Computed values

1. PSG with a 1:8 P:Si atomic ratio (modeled as Si32P4O74), one Xe atom, single-cell bottleneck in a ring containing 8 silicon and 8 oxygen atoms, center-to-nearest-atom distance 1.81 Å in the pristine glass, closest approach 2.74 Å between Xe and O: transition-state theory on r2SCAN+rVV10 (remark: not checked against measurements; the glass is a bond-switching model; uncertain by an order of magnitude or more; a real film may be far more permeable) log_10 of the 25 °C dilute-gas permeability through that cell, expressed in mol s⁻¹ m⁻¹ Pa⁻¹ -59.5, log_10 of the 200 °C dilute-gas permeability through that cell, expressed in mol s⁻¹ m⁻¹ Pa⁻¹ -42.8, log_10 of the 400 °C dilute-gas permeability through that cell, expressed in mol s⁻¹ m⁻¹ Pa⁻¹ -34.3, log_10 of the 900 °C dilute-gas permeability through that cell, expressed in mol s⁻¹ m⁻¹ Pa⁻¹ -25.7
2. SiO2 in a low-density amorphous state, one NH3 molecule, single-cell bottleneck in a ring containing 9 silicon and 9 oxygen atoms, center-to-nearest-atom distance 2.26 Å in the pristine glass, closest approach 2.16 Å between H and O: transition-state theory on r2SCAN+rVV10 (remark: not checked against measurements; the glass is a bond-switching model; a lower path may be missing; uncertain by an order of magnitude or more; a real film may be far more permeable) log_10 of the 200 °C dilute-gas permeability through that cell, expressed in mol s⁻¹ m⁻¹ Pa⁻¹ -18.0, log_10 of the 400 °C dilute-gas permeability through that cell, expressed in mol s⁻¹ m⁻¹ Pa⁻¹ -17.0, log_10 of the 900 °C dilute-gas permeability through that cell, expressed in mol s⁻¹ m⁻¹ Pa⁻¹ -15.9
3. hydrogenated amorphous silicon nitride (SiN:H) with 20% H (modelled as Si44N62H26), one triplet O2 molecule, at one cell's bottleneck, in a ring of 7 Si and 7 N atoms, centred 1.92 Å from the nearest atom of the undisturbed glass, closest contact O to H 2.18 Å: transition-state theory on r2SCAN+rVV10 (remark: not checked against measurements; the glass is a bond-switching model; the search can miss sites where the gas takes an electron or reacts; for the intact gas, which may also react with the glass; the gas is partly an ion, which semilocal DFT favours; uncertain by an order of magnitude or more; a real film may be far more permeable) log_10 of the 25 °C dilute-gas permeability through that cell, expressed in mol s⁻¹ m⁻¹ Pa⁻¹ -53.0, log_10 of the 200 °C dilute-gas permeability through that cell, expressed in mol s⁻¹ m⁻¹ Pa⁻¹ -39.2, log_10 of the 400 °C dilute-gas permeability through that cell, expressed in mol s⁻¹ m⁻¹ Pa⁻¹ -32.1
4. SiOCN (amorphous, 11 at% H, model formula Si40O40N18C10H14), one CH4 molecule, at the migration bottleneck of one glass model, inside a ring with 7 Si, 2 N and 5 O members, centred 1.83 Å from the nearest atom before gas insertion, tightest contact 1.96 Å from guest H to host O: transition-state theory on r2SCAN+rVV10 (remark: not checked against measurements; the glass is a bond-switching model; uncertain by an order of magnitude or more; a real film may be far more permeable) log_10 of the 200 °C dilute-gas permeability through that cell, expressed in mol s⁻¹ m⁻¹ Pa⁻¹ -49.1, log_10 of the 400 °C dilute-gas permeability through that cell, expressed in mol s⁻¹ m⁻¹ Pa⁻¹ -39.2
5. amorphous Al2SiO5, one H2O molecule, at one cell's bottleneck, in a ring of 4 Al, 2 Si and 6 O atoms, centred 1.58 Å from the nearest atom of the undisturbed glass, closest contact H to O 1.35 Å: transition-state theory on r2SCAN+rVV10 (remark: not checked against measurements; a learned potential made the glass; for the intact gas, which may also react with the glass; a lower path may be missing; uncertain by an order of magnitude or more; a real film may be far more permeable) log_10 of the 200 °C dilute-gas permeability through that cell, expressed in mol s⁻¹ m⁻¹ Pa⁻¹ -32.6, log_10 of the 400 °C dilute-gas permeability through that cell, expressed in mol s⁻¹ m⁻¹ Pa⁻¹ -27.8, log_10 of the 900 °C dilute-gas permeability through that cell, expressed in mol s⁻¹ m⁻¹ Pa⁻¹ -22.7
6. hydrogenated amorphous silicon carbonitride (SiCN:H) with 21% H (modelled as Si46N32C26H28), one NO molecule, at one cell's bottleneck, in a ring of 9 Si, 4 C and 5 N atoms, centred 1.43 Å from the nearest atom of the undisturbed glass, closest contact N to H 1.84 Å: transition-state theory on r2SCAN+rVV10 (remark: not checked against measurements; the glass is a bond-switching model; the search can miss sites where the gas takes an electron or reacts; for the intact gas, which may also react with the glass; uncertain by an order of magnitude or more; a real film may be far more permeable) log_10 of the 25 °C dilute-gas permeability through that cell, expressed in mol s⁻¹ m⁻¹ Pa⁻¹ -47.7, log_10 of the 200 °C dilute-gas permeability through that cell, expressed in mol s⁻¹ m⁻¹ Pa⁻¹ -35.9, log_10 of the 400 °C dilute-gas permeability through that cell, expressed in mol s⁻¹ m⁻¹ Pa⁻¹ -29.9
7. amorphous organosilica (SiCOH) with a quarter of its siloxane linkages replaced by Si-CH2-Si (represented by Si32C16O48H32), one Ar atom, one cell's bottleneck, 10 Si/3 C/7 O ring, center 1.68 Å from nearest pristine-glass atom, min. contact 2.31 Å (Ar–H): transition-state theory on r2SCAN+rVV10 (remark: not checked against measurements; the glass is a bond-switching model; may hold only below about 10^5 Pa; uncertain by an order of magnitude or more; a real film may be far more permeable) log_10 of the 25 °C dilute-gas permeability through that cell, expressed in mol s⁻¹ m⁻¹ Pa⁻¹ -32.8
8. amorphous SiC:H with a hydrogen content of 42 at.% (simulation cell Si40C44H60), one H2O molecule, single-cell bottleneck, ring: 9 Si + 9 C, centre to nearest atom of unperturbed glass: 1.53 Å, shortest contact: H–H 1.79 Å: transition-state theory on r2SCAN+rVV10 (remark: not checked against measurements; the glass is a bond-switching model; uncertain by an order of magnitude or more; a real film may be far more permeable) log_10 of the 200 °C dilute-gas permeability through that cell, expressed in mol s⁻¹ m⁻¹ Pa⁻¹ -26.7, log_10 of the 400 °C dilute-gas permeability through that cell, expressed in mol s⁻¹ m⁻¹ Pa⁻¹ -23.4